According to DFT-r2SCAN, LaCoGeSi$_2$ in I4mm has a plasma frequency of 3.44 eV, a rms Fermi velocity of 4.68 ×10⁵ m/s, a resistivity times mean free path of 20.7 ×10⁻¹⁶ Ω m², a lowest plasma frequency of 3.18 eV, a highest plasma frequency of 3.56 eV and a resistivity times mean free path along best axis of 20.1 ×10⁻¹⁶ Ω m². At the DFT-r2SCAN level, YSc$_5$P$_6$ in C2/m shows a plasma frequency of 2.53 eV, a rms Fermi velocity of 6.98 ×10⁵ m/s, a resistivity times mean free path of 54.6 ×10⁻¹⁶ Ω m², a lowest plasma frequency of 2.50 eV, a highest plasma frequency of 2.55 eV and a resistivity times mean free path along best axis of 53.3 ×10⁻¹⁶ Ω m². At the DFT-r2SCAN level, YMg$_{11}$In in C2/m shows a plasma frequency of 4.32 eV, a rms Fermi velocity of 7.04 ×10⁵ m/s, a resistivity times mean free path of 19.9 ×10⁻¹⁶ Ω m², a lowest plasma frequency of 3.78 eV, a highest plasma frequency of 5.20 eV and a resistivity times mean free path along best axis of 14.4 ×10⁻¹⁶ Ω m². According to DFT-r2SCAN, Sc$_3$CoCu in Fmmm has a plasma frequency of 2.50 eV, a rms Fermi velocity of 2.65 ×10⁵ m/s, a resistivity times mean free path of 22.3 ×10⁻¹⁶ Ω m², a lowest plasma frequency of 2.15 eV, a highest plasma frequency of 2.74 eV and a resistivity times mean free path along best axis of 19.1 ×10⁻¹⁶ Ω m². According to DFT-r2SCAN, Mg$_2$ZrPt in Cmcm has a plasma frequency of 3.51 eV, a rms Fermi velocity of 4.14 ×10⁵ m/s, a resistivity times mean free path of 17.6 ×10⁻¹⁶ Ω m², a lowest plasma frequency of 3.23 eV, a highest plasma frequency of 3.70 eV and a resistivity times mean free path along best axis of 15.8 ×10⁻¹⁶ Ω m². At the DFT-r2SCAN level, Hf$_2$Ti$_4$Ge$_3$C$_3$ in C2/c shows a plasma frequency of 3.50 eV, a rms Fermi velocity of 4.14 ×10⁵ m/s, a resistivity times mean free path of 18.4 ×10⁻¹⁶ Ω m², a lowest plasma frequency of 2.72 eV, a highest plasma frequency of 3.85 eV and a resistivity times mean free path along best axis of 15.9 ×10⁻¹⁶ Ω m². According to DFT-r2SCAN, CaLa$_2$Pd$_4$Ge$_3$ in P-4m2 has a plasma frequency of 3.55 eV, a rms Fermi velocity of 4.25 ×10⁵ m/s, a resistivity times mean free path of 17.3 ×10⁻¹⁶ Ω m², a lowest plasma frequency of 2.86 eV, a highest plasma frequency of 3.85 eV and a resistivity times mean free path along best axis of 14.4 ×10⁻¹⁶ Ω m². According to DFT-r2SCAN, Co$_2$SbAs in Pmmn has a plasma frequency of 3.32 eV, a rms Fermi velocity of 3.56 ×10⁵ m/s, a resistivity times mean free path of 17.1 ×10⁻¹⁶ Ω m², a lowest plasma frequency of 3.22 eV, a highest plasma frequency of 3.48 eV and a resistivity times mean free path along best axis of 16.3 ×10⁻¹⁶ Ω m². At the DFT-r2SCAN level, Ba$_3$CuZn$_3$ in C2/m shows a plasma frequency of 2.19 eV, a rms Fermi velocity of 2.96 ×10⁵ m/s, a resistivity times mean free path of 32.9 ×10⁻¹⁶ Ω m², a lowest plasma frequency of 1.83 eV, a highest plasma frequency of 2.46 eV and a resistivity times mean free path along best axis of 27.3 ×10⁻¹⁶ Ω m². According to DFT-r2SCAN, SrAgZn$_2$ in R3m has a plasma frequency of 6.08 eV, a rms Fermi velocity of 8.28 ×10⁵ m/s, a resistivity times mean free path of 12.1 ×10⁻¹⁶ Ω m², a lowest plasma frequency of 3.44 eV, a highest plasma frequency of 7.04 eV and a resistivity times mean free path along best axis of 9.38 ×10⁻¹⁶ Ω m². At the r²SCAN+rVV10 level, Ba8AgN2 in C2/m shows a plasma frequency of 1.30 eV, a rms Fermi velocity of 2.37 ×10⁵ m/s, a resistivity times mean free path of 76.4 ×10⁻¹⁶ Ω m², a lowest plasma frequency of 1.11 eV, a highest plasma frequency of 1.59 eV and a resistivity times mean free path along best axis of 55.4 ×10⁻¹⁶ Ω m². According to DFT-r2SCAN, Ce2Rh2Tl in P4/mbm has a plasma frequency of 2.17 eV, a rms Fermi velocity of 1.76 ×10⁵ m/s, a resistivity times mean free path of 21.0 ×10⁻¹⁶ Ω m², a lowest plasma frequency of 2.13 eV, a highest plasma frequency of 2.25 eV and a resistivity times mean free path along best axis of 20.8 ×10⁻¹⁶ Ω m². At the DFT-r2SCAN level, YScB$_4$ in Immm shows a plasma frequency of 5.11 eV, a rms Fermi velocity of 6.20 ×10⁵ m/s, a resistivity times mean free path of 11.9 ×10⁻¹⁶ Ω m², a lowest plasma frequency of 4.80 eV, a highest plasma frequency of 5.29 eV and a resistivity times mean free path along best axis of 11.0 ×10⁻¹⁶ Ω m². According to DFT-r2SCAN, Na3Cr2PaSe6 in C2/m has a plasma frequency of 1.09 eV, a rms Fermi velocity of 2.13 ×10⁵ m/s, a resistivity times mean free path of 95.0 ×10⁻¹⁶ Ω m², a lowest plasma frequency of 0.35 eV, a highest plasma frequency of 1.33 eV and a resistivity times mean free path along best axis of 64.0 ×10⁻¹⁶ Ω m². According to DFT-r2SCAN, Sc$_3$S$_4$ in C2/m has a plasma frequency of 3.16 eV, a rms Fermi velocity of 4.98 ×10⁵ m/s, a resistivity times mean free path of 25.6 ×10⁻¹⁶ Ω m², a lowest plasma frequency of 2.73 eV, a highest plasma frequency of 3.63 eV and a resistivity times mean free path along best axis of 18.6 ×10⁻¹⁶ Ω m². At the DFT-r2SCAN level, tetragonal CePd₆Cd in P4/mmm shows a plasma frequency of 3.16 eV, a rms Fermi velocity of 5.32 ×10⁵ m/s, a resistivity times mean free path of 28.1 ×10⁻¹⁶ Ω m², a lowest plasma frequency of 2.94 eV, a highest plasma frequency of 3.27 eV and a resistivity times mean free path along best axis of 26.7 ×10⁻¹⁶ Ω m². According to r²SCAN+rVV10, La$_6$AsSe$_5$ in C2/m has a plasma frequency of 4.64 eV, a rms Fermi velocity of 6.67 ×10⁵ m/s, a resistivity times mean free path of 15.9 ×10⁻¹⁶ Ω m², a lowest plasma frequency of 4.51 eV, a highest plasma frequency of 4.76 eV and a resistivity times mean free path along best axis of 15.3 ×10⁻¹⁶ Ω m². According to DFT-r2SCAN, Sr$_3$Pd$_2$P$_4$ in C2/m has a plasma frequency of 3.17 eV, a rms Fermi velocity of 4.82 ×10⁵ m/s, a resistivity times mean free path of 27.7 ×10⁻¹⁶ Ω m², a lowest plasma frequency of 1.49 eV, a highest plasma frequency of 4.49 eV and a resistivity times mean free path along best axis of 16.5 ×10⁻¹⁶ Ω m². At the DFT-r2SCAN level, Nb3V3Ir2 in R32 shows a plasma frequency of 3.91 eV, a rms Fermi velocity of 4.22 ×10⁵ m/s, a resistivity times mean free path of 14.1 ×10⁻¹⁶ Ω m², a lowest plasma frequency of 3.91 eV, a highest plasma frequency of 3.93 eV and a resistivity times mean free path along best axis of 14.1 ×10⁻¹⁶ Ω m². At the DFT-r2SCAN level, Co2Pt in I41/amd shows a plasma frequency of 5.22 eV, a rms Fermi velocity of 4.00 ×10⁵ m/s, a resistivity times mean free path of 9.93 ×10⁻¹⁶ Ω m², a lowest plasma frequency of 4.82 eV, a highest plasma frequency of 5.41 eV and a resistivity times mean free path along best axis of 8.84 ×10⁻¹⁶ Ω m². According to DFT-r2SCAN, La$_4$Ni$_3$Zn in Pmm2 has a plasma frequency of 3.21 eV, a rms Fermi velocity of 3.29 ×10⁵ m/s, a resistivity times mean free path of 17.1 ×10⁻¹⁶ Ω m², a lowest plasma frequency of 2.40 eV, a highest plasma frequency of 3.75 eV and a resistivity times mean free path along best axis of 12.7 ×10⁻¹⁶ Ω m². According to DFT-r2SCAN, Y$_2$TiGaN in P4/mmm has a plasma frequency of 2.00 eV, a rms Fermi velocity of 2.89 ×10⁵ m/s, a resistivity times mean free path of 37.5 ×10⁻¹⁶ Ω m², a lowest plasma frequency of 1.86 eV, a highest plasma frequency of 2.26 eV and a resistivity times mean free path along best axis of 29.9 ×10⁻¹⁶ Ω m². At the DFT-r2SCAN level, Sr$_8$In$_2$P in C2/m shows a plasma frequency of 1.73 eV, a rms Fermi velocity of 2.87 ×10⁵ m/s, a resistivity times mean free path of 57.2 ×10⁻¹⁶ Ω m², a lowest plasma frequency of 0.83 eV, a highest plasma frequency of 2.59 eV and a resistivity times mean free path along best axis of 30.7 ×10⁻¹⁶ Ω m². At the DFT-r2SCAN level, Mg$_4$Au$_3$Zn in P4/mmm shows a plasma frequency of 8.08 eV, a rms Fermi velocity of 12.6 ×10⁵ m/s, a resistivity times mean free path of 9.87 ×10⁻¹⁶ Ω m², a lowest plasma frequency of 7.85 eV, a highest plasma frequency of 8.20 eV and a resistivity times mean free path along best axis of 9.59 ×10⁻¹⁶ Ω m².